Relaxed structures from a DFT study of NH2 adsorbed on hydroxylated monoclinic ZrO2(001), with 7.5 bridging OH per nm²

They can include metastable forms and reference structures, such as a clean host or a free molecule. Learned potentials proposed many of the starting structures, and made any amorphous part.

A slab (H18NO72Zr32, net moment 1 μB), relaxed in r2SCAN+rVV10 with the first 36 atoms held:
123
Lattice="10.2553 0 0 0 10.4642 0 0 0 29" pbc="T T F"
H 3.344 1.965 5.001
H 8.471 1.965 5.001
H 3.344 7.197 5
H 8.47 7.197 5.002
O 3.894 1.322 5.456
O 9.021 1.323 5.457
O 3.893 6.554 5.456
O 9.021 6.554 5.457
H 0.603 0.282 5.557
H 5.73 0.278 5.562
H 0.602 5.511 5.561
H 5.73 5.51 5.561
O 4.349 3.903 5.783
O 9.478 3.904 5.783
O 4.349 9.136 5.783
O 9.477 9.136 5.783
O 1.222 0.825 6.076
O 6.349 0.824 6.078
O 1.222 6.057 6.077
O 6.349 6.056 6.077
Zr 3.026 5.014 6.702
Zr 8.153 5.014 6.702
Zr 3.026 10.246 6.702
Zr 8.154 10.246 6.702
Zr 5.121 2.435 6.93
Zr 10.249 2.435 6.93
Zr 5.122 7.667 6.93
Zr 10.249 7.667 6.93
O 1.74 3.493 7.247
O 6.868 3.492 7.246
O 1.74 8.725 7.247
O 6.868 8.724 7.247
O 3.649 1.244 8.036
O 8.777 1.244 8.037
O 3.649 6.476 8.036
O 8.777 6.476 8.037
O 4.067 3.924 8.341
O 9.199 3.925 8.338
O 4.068 9.156 8.339
O 9.197 9.157 8.336
O 0.86 1.639 8.843
O 5.988 1.641 8.845
O 0.862 6.87 8.847
O 5.987 6.872 8.844
Zr 2.492 2.803 9.243
Zr 7.626 2.799 9.238
Zr 2.498 8.032 9.242
Zr 7.624 8.031 9.237
Zr 4.757 0.226 9.675
Zr 9.885 0.223 9.673
Zr 4.758 5.456 9.675
Zr 9.893 5.452 9.68
O 1.316 4.282 10.007
O 6.444 4.286 9.984
O 1.311 9.514 9.992
O 6.439 9.517 9.986
O 3.183 1.341 10.628
O 8.316 1.337 10.626
O 3.185 6.569 10.636
O 8.319 6.568 10.627
O 3.661 3.885 10.931
O 8.792 3.875 10.92
O 3.656 9.111 10.924
O 8.784 9.111 10.916
O 0.405 0.927 11.562
O 5.521 0.924 11.567
O 0.402 6.154 11.58
O 5.531 6.154 11.559
Zr 2.104 4.996 11.902
Zr 7.218 4.985 11.87
Zr 2.094 10.226 11.871
Zr 7.213 10.224 11.87
Zr 4.342 2.433 12.314
Zr 9.482 2.422 12.31
Zr 4.347 7.643 12.314
Zr 9.461 7.651 12.304
O 0.894 3.542 12.692
O 6.019 3.533 12.664
O 0.87 8.792 12.683
O 5.999 8.786 12.675
O 2.767 1.291 13.224
O 7.904 1.29 13.216
O 2.762 6.538 13.248
O 7.88 6.521 13.217
O 3.229 3.986 13.536
O 8.346 3.974 13.496
O 3.215 9.204 13.515
O 8.332 9.207 13.496
O 5.075 1.76 14.319
O 10.213 1.755 14.334
O 5.069 7.002 14.3
O 10.165 7.024 14.318
Zr 1.725 2.79 14.618
Zr 6.853 2.771 14.593
Zr 1.681 8.022 14.591
Zr 6.843 8.009 14.607
Zr 3.822 0.211 14.831
Zr 8.926 0.213 14.852
Zr 8.916 5.449 14.853
Zr 3.807 5.492 14.943
O 0.492 4.43 15.394
O 5.643 4.379 15.364
O 0.512 9.694 15.443
O 5.663 9.679 15.396
H 1.149 10.4 15.697
O 2.456 1.266 15.788
O 7.588 1.306 15.785
H 1.115 5.087 15.784
O 2.24 6.473 15.763
O 7.6 6.56 15.789
H 6.282 10.276 15.859
H 6.193 4.913 15.961
O 2.937 3.863 16.114
O 8.074 3.888 16.081
O 3.01 9.057 16.052
O 8.1 9.12 16.08
H 3.522 3.211 16.509
H 8.635 3.241 16.518
H 8.638 8.452 16.512
H 2.583 9.3 16.879
N 4.273 6.412 17.015
H 4.261 7.434 17.05
H 3.878 6.05 17.881

A slab (H18NO72Zr32, net moment 1 μB), relaxed in r2SCAN+rVV10 with the first 36 atoms held:
123
Lattice="10.2553 0 0 0 10.4642 0 0 0 29" pbc="T T F"
H 3.344 1.965 5.001
H 8.471 1.965 5.001
H 3.344 7.197 5
H 8.47 7.197 5.002
O 3.894 1.322 5.456
O 9.021 1.323 5.457
O 3.893 6.554 5.456
O 9.021 6.554 5.457
H 0.603 0.282 5.557
H 5.73 0.278 5.562
H 0.602 5.511 5.561
H 5.73 5.51 5.561
O 4.349 3.903 5.783
O 9.478 3.904 5.783
O 4.349 9.136 5.783
O 9.477 9.136 5.783
O 1.222 0.825 6.076
O 6.349 0.824 6.078
O 1.222 6.057 6.077
O 6.349 6.056 6.077
Zr 3.026 5.014 6.702
Zr 8.153 5.014 6.702
Zr 3.026 10.246 6.702
Zr 8.154 10.246 6.702
Zr 5.121 2.435 6.93
Zr 10.249 2.435 6.93
Zr 5.122 7.667 6.93
Zr 10.249 7.667 6.93
O 1.74 3.493 7.247
O 6.868 3.492 7.246
O 1.74 8.725 7.247
O 6.868 8.724 7.247
O 3.649 1.244 8.036
O 8.777 1.244 8.037
O 3.649 6.476 8.036
O 8.777 6.476 8.037
O 4.067 3.925 8.342
O 9.199 3.925 8.338
O 4.068 9.156 8.337
O 9.197 9.156 8.336
O 0.861 1.639 8.843
O 5.989 1.64 8.843
O 0.862 6.869 8.846
O 5.986 6.872 8.846
Zr 2.493 2.803 9.243
Zr 7.625 2.8 9.238
Zr 2.497 8.032 9.241
Zr 7.625 8.029 9.238
Zr 4.758 0.224 9.673
Zr 9.884 0.223 9.673
Zr 4.757 5.456 9.678
Zr 9.894 5.452 9.68
O 1.316 4.282 10.006
O 6.444 4.29 9.984
O 1.31 9.512 9.993
O 6.438 9.512 9.989
O 3.184 1.339 10.629
O 8.316 1.336 10.623
O 3.185 6.569 10.637
O 8.318 6.566 10.63
O 3.661 3.882 10.932
O 8.792 3.876 10.919
O 3.657 9.109 10.92
O 8.783 9.108 10.917
O 0.404 0.93 11.56
O 5.525 0.924 11.557
O 0.405 6.157 11.577
O 5.527 6.156 11.57
Zr 2.107 4.997 11.901
Zr 7.215 4.984 11.872
Zr 2.093 10.227 11.871
Zr 7.214 10.223 11.867
Zr 4.341 2.422 12.314
Zr 9.488 2.427 12.307
Zr 9.462 7.647 12.306
Zr 4.341 7.651 12.318
O 6.024 3.519 12.653
O 0.895 3.551 12.692
O 0.857 8.796 12.685
O 5.992 8.797 12.691
O 2.761 1.297 13.225
O 7.914 1.288 13.21
O 7.876 6.523 13.224
O 2.764 6.536 13.25
O 3.238 3.986 13.541
O 8.348 3.977 13.496
O 3.199 9.217 13.494
O 8.332 9.209 13.498
O 5.096 1.722 14.303
O 10.211 1.77 14.331
O 5.065 7.016 14.325
O 10.169 7.009 14.324
Zr 1.725 2.796 14.62
Zr 6.861 2.75 14.579
Zr 1.682 8.029 14.592
Zr 6.846 8.017 14.608
Zr 8.941 0.216 14.847
Zr 3.804 0.212 14.85
Zr 8.906 5.45 14.859
Zr 3.816 5.488 14.941
O 5.653 4.364 15.322
O 0.488 4.44 15.408
O 0.512 9.676 15.432
O 5.624 9.638 15.46
O 2.482 1.315 15.79
O 7.601 1.298 15.78
H 1.105 5.066 15.839
O 2.318 6.528 15.791
O 7.583 6.561 15.798
H 6.206 4.876 15.934
H 6.253 10.233 15.912
H 1.136 10.261 15.902
O 2.925 3.892 16.127
O 8.066 3.882 16.081
O 2.95 9.101 16.067
O 8.095 9.124 16.081
H 3.481 3.218 16.529
H 8.624 3.237 16.524
H 3.509 8.438 16.479
H 8.655 8.463 16.497
N 4.437 6.205 17.09
H 5.033 6.971 17.409
H 3.817 5.933 17.852

A slab (H18NO72Zr32, net moment 1 μB), relaxed in r2SCAN+rVV10 with the first 36 atoms held:
123
Lattice="10.2553 0 0 0 10.4642 0 0 0 29" pbc="T T F"
H 3.344 1.965 5.001
H 8.471 1.965 5.001
H 3.344 7.197 5
H 8.47 7.197 5.002
O 3.894 1.322 5.456
O 9.021 1.323 5.457
O 3.893 6.554 5.456
O 9.021 6.554 5.457
H 0.603 0.282 5.557
H 5.73 0.278 5.562
H 0.602 5.511 5.561
H 5.73 5.51 5.561
O 4.349 3.903 5.783
O 9.478 3.904 5.783
O 4.349 9.136 5.783
O 9.477 9.136 5.783
O 1.222 0.825 6.076
O 6.349 0.824 6.078
O 1.222 6.057 6.077
O 6.349 6.056 6.077
Zr 3.026 5.014 6.702
Zr 8.153 5.014 6.702
Zr 3.026 10.246 6.702
Zr 8.154 10.246 6.702
Zr 5.121 2.435 6.93
Zr 10.249 2.435 6.93
Zr 5.122 7.667 6.93
Zr 10.249 7.667 6.93
O 1.74 3.493 7.247
O 6.868 3.492 7.246
O 1.74 8.725 7.247
O 6.868 8.724 7.247
O 3.649 1.244 8.036
O 8.777 1.244 8.037
O 3.649 6.476 8.036
O 8.777 6.476 8.037
O 4.069 3.925 8.336
O 9.195 3.924 8.337
O 4.072 9.157 8.338
O 9.195 9.157 8.342
O 0.859 1.64 8.846
O 5.989 1.638 8.847
O 0.861 6.871 8.842
O 5.988 6.871 8.844
Zr 2.498 2.797 9.237
Zr 7.625 2.8 9.241
Zr 2.497 8.032 9.238
Zr 7.621 8.036 9.243
Zr 4.766 0.22 9.68
Zr 9.885 0.225 9.678
Zr 4.757 5.455 9.672
Zr 9.885 5.456 9.673
O 1.31 4.28 9.989
O 6.438 4.281 9.992
O 1.316 9.522 9.984
O 6.444 9.515 10.005
O 3.19 1.335 10.63
O 8.312 1.337 10.638
O 3.188 6.569 10.623
O 8.312 6.571 10.629
O 3.655 3.876 10.917
O 8.785 3.877 10.92
O 3.664 9.109 10.918
O 8.789 9.115 10.932
O 0.399 0.924 11.571
O 5.532 0.924 11.578
O 0.397 6.156 11.558
O 5.532 6.162 11.56
Zr 2.087 4.992 11.867
Zr 7.22 4.996 11.87
Zr 2.088 10.216 11.871
Zr 7.235 10.23 11.901
Zr 4.334 2.415 12.306
Zr 9.469 2.419 12.319
Zr 4.36 7.66 12.306
Zr 9.469 7.654 12.314
O 0.865 3.565 12.691
O 5.985 3.564 12.685
O 0.897 8.751 12.654
O 6.024 8.783 12.691
O 2.748 1.291 13.224
O 2.787 6.52 13.21
O 7.89 6.529 13.225
O 7.892 1.304 13.25
O 3.205 3.977 13.498
O 8.326 3.985 13.494
O 3.221 9.21 13.495
O 8.366 9.219 13.541
O 5.042 1.779 14.325
O 10.192 1.786 14.327
O 5.083 7.004 14.332
O 10.223 6.955 14.304
Zr 1.72 2.785 14.608
Zr 6.811 2.797 14.592
Zr 1.734 7.982 14.579
Zr 6.853 8.028 14.619
Zr 3.815 5.448 14.846
Zr 8.932 5.445 14.85
Zr 3.78 0.218 14.858
Zr 8.944 0.255 14.941
O 0.527 9.597 15.321
O 5.642 4.446 15.431
O 5.617 9.674 15.406
O 0.499 4.408 15.46
O 2.456 1.328 15.798
O 7.445 1.294 15.791
O 2.474 6.528 15.779
O 7.609 6.545 15.789
H 6.235 10.303 15.834
H 1.129 5.004 15.911
H 6.266 5.034 15.899
H 1.078 10.108 15.935
O 2.97 3.891 16.08
O 8.081 3.868 16.067
O 2.94 9.113 16.08
O 8.055 9.122 16.126
H 3.531 3.23 16.494
H 8.647 3.206 16.472
H 8.612 8.447 16.525
H 3.498 8.468 16.522
N 9.565 0.966 17.094
H 10.164 1.729 17.416
H 8.946 0.691 17.854
